First-principles data

Crystal & Space group & Method & Remark & Formation energy [eV per atom] & experiment \\
\hline
NiAl3 & P-6m2, no. 187 & DFT-PBEsol & - & -0.19 & NiAl3 (orthorhombic, Pnma): formation enthalpy = -150.6 kJ/mol (298 K) \\
Mo2IrCu & P4mm, no. 99 & PET-OMat-S (machine-learned potential) & - & 0.13 & - \\
CaC2-I & - & DFT-PBEsol & - & 0.07 & formation enthalpy = -14.5 kcal/mol (298 K) \\
NaAu2Sb & Fm-3m, no. 225 & DFT-r2SCAN & doubtful: it includes the strain energy of another functional's geometry & -0.19 & - \\